Crystal & Symmetry & Functional & Spectral width of the transparent region above the lowest plasmon frequency [eV] & Hyperbolic window width ΔE [eV] & C*$_{ab}$ & Lightness in CIE L*a*b* colour space & a* (redness/greenness) & Yellowness (b*) \\
\hline
Sc3TiN4 & Pm-3m & r2SCAN & 0.00 & 0.00 & 16 & 51 & -7 & -15 \\
ZrS & P4/nmm & r2SCAN & 0.00 & 0.00 & 7 & 82 & -2 & 6 \\
rhombohedral Tl$_2$Cs$_4$O & R$\bar{3}$m & r2SCAN & 0.00 & 0.00 & 23 & 74 & 0.00 & 23 \\
rhombohedral La$_2$SI$_2$ & R$\bar{3}$m & r2SCAN & 0.00 & 0.88 & 18 & 54 & 3 & 17 \\